First-principles data

tetragonal CoBeSi in P4/nmm, (001) face | r2SCAN meta-GGA (remark: perhaps lowered by a distortion) | γ<sub>surf</sub>: 1.21 J m-2
tetragonal Zn<sub>2</sub>GeS<sub>4</sub> in I-4, (110) face | r2SCAN meta-GGA | γ<sub>surf</sub>: 0.65 J m-2
triclinic SrLa<sub>3</sub>Mn<sub>3</sub>AlSi<sub>4</sub>B<sub>12</sub> in P1, (210) face | r2SCAN meta-GGA | γ<sub>surf</sub>: 1.33 J m-2
monoclinic Cs<sub>3</sub>Au<sub>3</sub>Bi<sub>2</sub> in P2<sub>1</sub>/m, (100) face | r2SCAN meta-GGA (remark: perhaps lowered by a distortion) | γ<sub>surf</sub>: 0.16 J m-2